Calculated properties

Calculations on the reaction Sn(C2H5)2* + F* + Zn(C2H5)2(g) → Sn(C2H5)3* + ZnF(C2H5)(g) at a top Sn atom (originally bonded to 6 F) on SnF4(001) (1.65 nm² cell) with HSE06-D3(BJ)//r2SCAN+rVV10 (remark: not checked against measurements; a state may be metastable) yield a reaction energy of the ligand's uptake of 0.51 eV. With HSE06-D3(BJ)//r2SCAN+rVV10, we obtain for the reaction Hf(CH3CN)* + CH3CN(g) → Hf(CH3CN)2* at a top Hf atom (originally bonded to 6 F; already out on the surface, 6.3 Å from its lattice site) on HfO2(-111) (monoclinic, fluorinated surface, 18.3 F/nm²) (1.31 nm² cell of a rebuilt version of the surface) (remark: not checked against measurements; the surface has many rebuilt forms, and lower ones may exist; the surface is metastable, as it has a lower form) a reaction energy of the ligand's uptake of -1.65 eV. Calculations on the reaction Ga(NMe2)* + F* + HNMe2(g) → Ga(NMe2)2* + HF(g) at a top Ga atom (originally bonded to 6 F) on GaF3(01-12) surface at a six-coordinate site (2.01 nm² surface cell) with r2SCAN+rVV10 (remark: not checked against measurements; a state may be metastable) yield a reaction energy of the ligand's uptake of 0.41 eV. Calculations on the reaction TiH2* + F* + H2(g) → TiH3* + HF(g) at a top Ti atom (originally bonded to 4 O and 2 F) on fluorinated anatase TiO2(101) with an F coverage of 10.3 nm⁻² (1.16 nm² surface cell) with HSE06-D3(BJ)//r2SCAN+rVV10 (remark: not checked against measurements; a state may be metastable) yield a reaction energy of the ligand's uptake of 2.55 eV. Calculations on the reaction Al* + F* + H2(g) → AlH* + HF(g) at a top Al atom (originally bonded to 6 F) on 6-fold site of α-AlF3(01-12) (1.92 nm² surface cell) with HSE06-D3(BJ)//r2SCAN+rVV10 (remark: not checked against measurements) yield a reaction energy of the ligand's uptake of 1.76 eV. With rev-vdW-DF2//r2SCAN+rVV10, we obtain for the reaction Si(acac)3* + Hacac(g) → Si(acac)4* + H* (on O) at a top Si atom (originally bonded to 4 O) on amorphous SiO2 containing 1.4 free OH per nm² (1.45 nm² surface cell) (remark: not checked against measurements; a state may be metastable; another Si also takes a fifth neighbour, which the equation doesn't show; crowded by its periodic images; one patch of a glass that a learned potential made; the site is in a strained three-membered ring; the surface is metastable, as it has a lower form) a reaction energy of the ligand's uptake of -0.59 eV. Calculations on the reaction Zr(HCOO)3* + F* + HCOOH(g) → Zr(HCOO)4* + HF(g) at a top Zr atom (originally bonded to 6 F) on (-111) face of β-ZrF4 (1.80 nm² surface cell) with r2SCAN+rVV10 (remark: not checked against measurements; a state may be metastable) yield a reaction energy of the ligand's uptake of 0.19 eV. With HSE06-D3(BJ)//r2SCAN+rVV10, we obtain for the reaction In(OiPr)2* + F* + iPrOH(g) → In(OiPr)3* + HF(g) at a top In atom (originally bonded to 3 O and 3 F) on fluorinated (111)-oriented slab of bixbyite In2O3 with 3.4 × 10¹⁴ fluorine atoms per cm² (1.78 nm² surface cell) (remark: not checked against measurements; a state may be metastable) a reaction energy of the ligand's uptake of 0.11 eV.